Simulation summary

DFT-r2SCAN predicts that Ag2BiCu4O8 in P2/m has a G-modulus of 22 GPa and a Young's modulus (Y) of 60 GPa.

DFT-r2SCAN predicts that Ni3SbAs in Amm2 has a G-modulus of 47 GPa and a Young's modulus (Y) of 127 GPa.

DFT-r2SCAN predicts that β-HfSrS3 has a G-modulus of 43 GPa and a Young's modulus (Y) of 110 GPa.

DFT-PBEsol gives MoW3N6 in P6_3/mcm a G-modulus of 200 GPa and a Young's modulus (Y) of 483 GPa.

DFT-PBEsol gives SnHf4Sc4C6 in P2/m a G-modulus of 71 GPa and a Young's modulus (Y) of 176 GPa.

DFT-r2SCAN gives TaScN2 in P6_3/mmc a G-modulus of 212 GPa and a Young's modulus (Y) of 512 GPa.

r2SCAN+rVV10 predicts that BiSb3Te6 in R-3m has a G-modulus of 20 GPa and a Young's modulus (Y) of 49 GPa. Experiment gives Bi0.5Sb1.5Te3 (alloy, R-3m) a shear modulus of 21.1 GPa (initial sample before powdering, 4 mass% excess Te, ultrasonic) and a Young's modulus of 48 GPa (polycrystal, spark plasma sintered, grain size about 0.5 um, pulse-echo).

DFT-r2SCAN predicts that SnHf2N4 in Fd-3m has a G-modulus of 115 GPa and a Young's modulus (Y) of 292 GPa.

DFT-r2SCAN gives Ga2Al4O9 in P-3c1 a G-modulus of 139 GPa and a Young's modulus (Y) of 352 GPa.

DFT-r2SCAN predicts that Pd2Fe in P6_3/mmc has a G-modulus of 68 GPa and a Young's modulus (Y) of 180 GPa.

DFT-PBEsol gives Bi2Se in P-3m1 a G-modulus of 20 GPa and a Young's modulus (Y) of 50 GPa.

DFT-r2SCAN predicts that V2Ta2La3SrO12 in P1 has a G-modulus of 74 GPa and a Young's modulus (Y) of 192 GPa.